1. TaSi2C3 (Cm): OFR2 electronic DOS in a window of about ±0.4 eV centered on the Fermi energy 0.267 states/eV per atom
2. TaW3S3Se5 (P3m1), neutral W vacancy (next to 3 S and 3 Se), 36-atom cell: r2SCAN+D3(BJ) electronic DOS in a window of about ±0.4 eV centered on the Fermi energy 0.361 states/eV per atom